Relaxed structures from a DFT study of rock-salt MgO with 1 B for Mg and 1 Li for Mg in 16 formula units; lowest arrangement found, stress-free

They can include metastable forms, forms that only their symmetry keeps from distorting, and reference structures, such as a clean host or a free molecule. Many lattices were held, and may come from another functional. Learned potentials proposed many of the starting structures, and made any amorphous part.

A crystal, started in the rock salt structure (LiMg14BO16), loosely relaxed in PBEsol with the lattice free:
{"group": "Cm", "cell": {"a": 8.42, "b": 11.888, "c": 7.286, "beta": 124.71}, "sites": [["B", "2a", 0.1231, 0.5, 0.6258], ["Li", "2a", 0.0174, 0, 0.4995], ["Mg", "2a", 0.258, 0, 0.0107], ["Mg", "2a", 0.2649, 0.5, 0.03], ["Mg", "4b", 0.118, 0.3728, 0.2451], ["Mg", "4b", 0.1374, 0.12, 0.2582], ["Mg", "4b", 0.2546, 0.2485, 0.0022], ["Mg", "4b", 0.3628, 0.1195, 0.7377], ["Mg", "4b", 0.3947, 0.3691, 0.7544], ["Mg", "4b", 0.4946, 0.2513, 0.4829], ["O", "2a", 0.0002, 0, 0.9953], ["O", "2a", 0.0031, 0.5, 0.0016], ["O", "2a", 0.2166, 0.5, 0.5164], ["O", "2a", 0.2419, 0, 0.4982], ["O", "4b", 0.1213, 0.3978, 0.7243], ["O", "4b", 0.1259, 0.1325, 0.7474], ["O", "4b", 0.2526, 0.2505, 0.4984], ["O", "4b", 0.3676, 0.3727, 0.2397], ["O", "4b", 0.3701, 0.1314, 0.2358], ["O", "4b", 0.4973, 0.2479, 0.9885]]}

A crystal, started in the rock salt structure (LiMg14BO16), relaxed in PBEsol with the lattice free:
{"group": "Cm", "cell": {"a": 8.461, "b": 11.813, "c": 7.28, "beta": 124.85}, "sites": [["B", "2a", 0.1295, 0, 0.1366], ["Li", "2a", 0.2598, 0, 0.5337], ["Mg", "2a", 0.0009, 0.5, 0.9897], ["Mg", "2a", 0.2575, 0.5, 0.5127], ["Mg", "4b", 0.113, 0.1265, 0.7394], ["Mg", "4b", 0.1317, 0.3798, 0.7502], ["Mg", "4b", 0.2519, 0.2464, 0.5008], ["Mg", "4b", 0.367, 0.3808, 0.2408], ["Mg", "4b", 0.3926, 0.1311, 0.2573], ["Mg", "4b", 0.4922, 0.2524, 0.9817], ["O", "2a", 0.0052, 0.5, 0.4932], ["O", "2a", 0.2218, 0, 0.0216], ["O", "2a", 0.2361, 0.5, 0.9958], ["O", "2a", 0.4926, 0.5, 0.4982], ["O", "4b", 0.118, 0.1042, 0.2203], ["O", "4b", 0.119, 0.3701, 0.2387], ["O", "4b", 0.2504, 0.2501, 0.9979], ["O", "4b", 0.3661, 0.3669, 0.731], ["O", "4b", 0.3677, 0.1244, 0.7487], ["O", "4b", 0.495, 0.2521, 0.4879]]}

A crystal, started in the rock salt structure (LiMg14BO16), relaxed in r2SCAN+rVV10 with the lattice free:
{"group": "Cm", "cell": {"a": 8.409, "b": 11.747, "c": 7.237, "beta": 124.82}, "sites": [["B", "2a", 0.1291, 0, 0.1361], ["Li", "2a", 0.2595, 0, 0.5328], ["Mg", "2a", 0.0007, 0.5, 0.9898], ["Mg", "2a", 0.2572, 0.5, 0.5123], ["Mg", "4b", 0.1131, 0.1264, 0.7394], ["Mg", "4b", 0.1312, 0.3798, 0.75], ["Mg", "4b", 0.2519, 0.2464, 0.5007], ["Mg", "4b", 0.3671, 0.3807, 0.2408], ["Mg", "4b", 0.3923, 0.1311, 0.2573], ["Mg", "4b", 0.4922, 0.2524, 0.9819], ["O", "2a", 0.0048, 0.5, 0.4931], ["O", "2a", 0.2225, 0, 0.0214], ["O", "2a", 0.2362, 0.5, 0.9958], ["O", "2a", 0.4927, 0.5, 0.498], ["O", "4b", 0.1184, 0.1044, 0.2207], ["O", "4b", 0.1191, 0.3702, 0.239], ["O", "4b", 0.2503, 0.2501, 0.9979], ["O", "4b", 0.3661, 0.3671, 0.7312], ["O", "4b", 0.3681, 0.1245, 0.7489], ["O", "4b", 0.4951, 0.2521, 0.4881]]}

A crystal, started in the rock salt structure (LiMg14BO16), relaxed in LDA with the lattice free:
{"group": "Cm", "cell": {"a": 8.352, "b": 11.675, "c": 7.191, "beta": 124.84}, "sites": [["B", "2a", 0.1274, 0, 0.1348], ["Li", "2a", 0.26, 0, 0.5335], ["Mg", "2a", 0.0009, 0.5, 0.9902], ["Mg", "2a", 0.257, 0.5, 0.5119], ["Mg", "4b", 0.1135, 0.1262, 0.7399], ["Mg", "4b", 0.1311, 0.3797, 0.7499], ["Mg", "4b", 0.2516, 0.2463, 0.5002], ["Mg", "4b", 0.3678, 0.3807, 0.2412], ["Mg", "4b", 0.3919, 0.131, 0.2571], ["Mg", "4b", 0.4925, 0.2524, 0.9823], ["O", "2a", 0.0037, 0.5, 0.4924], ["O", "2a", 0.2216, 0, 0.0202], ["O", "2a", 0.2371, 0.5, 0.9959], ["O", "2a", 0.4936, 0.5, 0.4982], ["O", "4b", 0.1177, 0.1048, 0.2206], ["O", "4b", 0.1194, 0.3704, 0.2391], ["O", "4b", 0.2505, 0.25, 0.9982], ["O", "4b", 0.3662, 0.3672, 0.7314], ["O", "4b", 0.3683, 0.1243, 0.7487], ["O", "4b", 0.4952, 0.2521, 0.4884]]}
